harmonic transition-state theory on RPBE//rev-vdW-DF2 gives splitting of Ru(PF3)4* into co-products Ru(PF3)3* and PF3* on the (0001) face of ruthenium (remark: the saddle has no imaginary mode on a rigid slab) a log10 of the forward rate constant in s⁻¹ (200 °C) of 11.4, a log10 of the forward rate constant in s⁻¹ (300 °C) of 11.5, a log10 of the forward rate constant in s⁻¹ (400 °C) of 11.6 and a log10 of the backward rate constant in s⁻¹ (300 °C, per site at unit coverages) of -6.1.